Simulation summary

Within DD-r2SCANH, wolframite-type ScTaO4 (P2/c) is found to have a calculated widest DOS gap near the Fermi level E$_{F}$ of 6.623 eV and a calculated highest occupied to lowest unoccupied eigenvalue gap of 6.623 eV.
Hf2Ge (I4/mcm) was studied in LDA, where its D(E) averaged from about 0.4 eV below to about 0.4 eV above E$_{F}$ equals 0.453 states/eV per atom.
Within HSE06, neutral Al$_{\mathrm{Au}}$ (site 1 of 3) in orthorhombic Ba$_{4}$Au$_{3}$Al (#25) (vs. pure elements, 32 atoms/cell) (remark: doubtful: it includes the strain energy of another functional's geometry) is found to have a ΔE$_{f}$ of 1.2 eV.
Within mBEEF, the (0001) surface plane of hexagonal MgGa$_{2}$ (#194) (13.6 Å thick) is found to have a calculated band gap of 0.0 eV.
Within LDA, F$_{\mathrm{C}}$ in Ti$_{2}$GaC MAX phase (substituted fraction x = 1/8) (remark: doubtful: it includes the strain energy of another functional's geometry) is found to have a ΔE$_{sub}$ of -1.8 eV.
The (11-20) surface plane of rhombohedral SrNiF$_{6}$ (#166) (10.7 Å thick) was studied in r²SCAN, where its γ$_{surf}$ equals 0.3 J m⁻².
A neutral Li interstitial in YCuSe2 (P21/c) (32-atom cell) was studied in optB88-vdW, where its calculated widest DOS gap near the Fermi level E$_{F}$ equals 0.810 eV and its calculated highest occupied to lowest unoccupied eigenvalue gap equals 0.000 eV.
Within r2SCAN+D3(BJ)-ATM, Pt$_{\mathrm{Pd}}$ (next to 6 Cu and 6 Pd) in rhombohedral Pd$_{6}$Ag$_{2}$Cu$_{3}$ (#166) (x_Pt = 16.7%) is found to have a D(E) averaged from about 0.4 eV below to about 0.4 eV above E$_{F}$ of 0.671 states/eV per atom.
orthorhombic Ir$_{4}$SnPb$_{3}$ (#44) was studied in PBEsol, where its D(E) averaged from about 0.4 eV below to about 0.4 eV above E$_{F}$ equals 0.530 states/eV per atom and its excess enthalpy over a mechanical mixture of P63/mmc IrSn and P63/mmc IrPb equals 1.855 meV/atom.
Within optB88-vdW, neutral Ti$_{\mathrm{Hf}}$ (next to 3 S and 3 Se) in trigonal Hf$_{2}$Ti$_{2}$SSe$_{7}$ (#156) (vs. pure elements, 36 atoms/cell) (remark: doubtful: it includes the strain energy of another functional's geometry) is found to have a ΔE$_{f}$ of 0.7 eV.
Within HSE06, neutral V$_{\mathrm{Se}}$ in hexagonal MoSeTe (#186) (vs. pure elements, 24 atoms/cell) (remark: doubtful: it includes the strain energy of another functional's geometry) is found to have a ΔE$_{f}$ of 3.4 eV.
monoclinic LaBi$_{2}$Sc$_{3}$O$_{9}$ (#8) was studied in r²SCAN, where its ρ equals 6.724 g/cm^3, its average distance from each atom to its closest neighbor equals 2.157 Å, its cell parameter a equals 14.02 Å, its lattice parameter b equals 3.413 Å, its c equals 8.748 Å and its conventional unit cell angle β equals 99.66 °.
Within r2SCAN+D3(BJ), an isolated sheet of monoclinic Hf$_{4}$ZrS$_{8}$Te$_{2}$ (#12) (layer number N = 1) is found to have a calculated band gap of 0.3 eV.
As$_{\mathrm{C}}$ (next to 6 Sc) in trigonal YScCSe (#164) (substituted fraction x = 1/8) was studied in HSE06, where its D(E) averaged from about 0.4 eV below to about 0.4 eV above E$_{F}$ equals 0.131 states/eV per atom.
Within r2SCAN+D3(BJ), the (010) surface plane of orthorhombic MgOsO$_{4}$ (#65) (13.0 Å thick) is found to have a calculated band gap of 0.0 eV.
Within vdW-DF2, Na5HClF3 (Cm) (remark: doubtful: it includes the strain energy of another functional's geometry) is found to have an excess enthalpy over a mechanical mixture of C2/m Na$_{5}$HF$_{4}$ and C2/m Na$_{5}$HCl$_{4}$ of 41.42 meV/atom.
AgCo2NiF8 (Cmmm) was studied in SevenNet-0 (machine-learned potential) (remark: not the ground state), where its compression modulus equals 86 GPa.
Within r²SCAN, a film with its surfaces parallel to the (001) planes of RuNiSi (film thickness ~10 Å, plane indexed on the ordered lattice, Co replacing the outermost Ni atoms) (remark: doubtful) is found to have a work function Φ of 4.5 eV.
Within PBEsol, the (110) surface plane of tetragonal Fe$_{3}$Co$_{2}$Ni (#99) (6.9 Å thick) is found to have a D(E) averaged from about 0.2 eV below to about 0.2 eV above E$_{F}$ of 1.169 states/eV per atom, a spin polarization near the Fermi level of -54.05 % and a maximum atom-resolved spin moment of 2.904 μB.
Within HSE06, neutral Ag$_{\mathrm{Sn}}$ (6-fold site) in triclinic AgTlSn$_{2}$Cl$_{6}$ (#1) (calculated in a cell of 30 atoms) (remark: doubtful: a missing or small moment may come from starting with too little spin, or none) is found to have a calculated widest DOS gap near the Fermi level E$_{F}$ of 3.107 eV and a calculated highest occupied to lowest unoccupied eigenvalue gap of 0.000 eV.
orthorhombic HfZr$_{5}$GaBi$_{2}$ (#38) was studied in LDA, where its D(E) averaged from about 0.4 eV below to about 0.4 eV above E$_{F}$ equals 0.501 states/eV per atom.
Within r²SCAN, the (001) surface of MgRuO4 (P2/c) (7.6 Å film) is found to have a γ$_{surf}$ of 1.1 J m⁻².
Within r²SCAN, tetragonal WCo$_{3}$ (#139) is found to have a D(E) averaged from about 0.2 eV below to about 0.2 eV above E$_{F}$ of 0.478 states/eV per atom, a spin polarization near the Fermi level of -16.25 % and a maximum atom-resolved spin moment of 1.150 μB.
Within r²SCAN, the (110) surface of Ta8Ni (I4/mmm) (13.5 Å film) is found to have an average distance from each atom to its closest neighbor of 2.746 Å, a film thickness t from the outermost nuclear positions of 11.18 Å and a shortest nearest-neighbor distance of 2.635 Å.